DFT-r2SCAN run on BaZnSn [P4/nmm] finished: D(EF) with spin-orbit interaction = 0.15 per eV per atom
DFT-r2SCAN run on Ba3IrMgO9Ru [P-3m1] finished: electron effective mass for density of states calculations = 5.2 m_0, effective conduction band density of states (300 K) = 3e+20 cm^-3, CB1–CB2 separation within the CBM spin channel = 0.01 eV, effective mass of holes = 8.2 m_0, m*_DOS,h = 6.8 m_0, valence-band effective DOS at 300 K = 4.4e+20 cm^-3
DFT-r2SCAN run on Ba2Cu2Zn15 [R-3m] finished: g(EF) = 0.39 per eV per atom
r²SCAN+rVV10 run on CsNbS3 [P21/m] finished: electric field gradient Vzz at Cs = 4.19 ×10²¹ V/m², asymmetry parameter of the electric field gradient at Cs = 0.43, magnitude of the Cs quadrupole coupling constant = 0.348 MHz, frequency of the uppermost Cs NQR line = 0.073 MHz, electric field gradient Vzz at Nb = 4.02 ×10²¹ V/m², asymmetry parameter of the electric field gradient at Nb = 0.75
DFT-r2SCAN run on CaGa4La3 [P4/mmm] finished: minimum Ca–Ga interatomic distance = 3.22 Å, minimum La–Ga interatomic distance = 3.22 Å
DFT-r2SCAN run on LaRh3 [P63/mmc] finished: unscreened plasma energy of the conduction electrons = 3.58 eV, minimum Drude plasma frequency over polarization directions = 3.33 eV, lowest-energy plasmon = 10.29 eV, plasmonic quality factor −ε1/ε2 at 633 nm = 0.40, solar-weighted absorptance of an optically thick sample = 35 %, visible light transmittance of a 10 nm film = 18 %
DFT-r2SCAN run on Ba2PdAuAl4 [Amm2] finished: unscreened plasma energy of the conduction electrons = 3.78 eV, minimum Drude plasma frequency over polarization directions = 2.85 eV, lowest-energy plasmon = 10.89 eV, plasmonic quality factor −ε1/ε2 at 633 nm = 0.16, solar-weighted absorptance of an optically thick sample = 45 %, visible light transmittance of a 10 nm film = 40 %
r²SCAN+rVV10 run on AuNb8Se20 [C2/m] finished: partial DOS of Au 5d states at EF per eV and Au atom = 0.027, partial DOS of Nb 4d states at EF per eV and Nb atom = 0.80, partial DOS of Se 4p states at EF per eV and Se atom = 0.12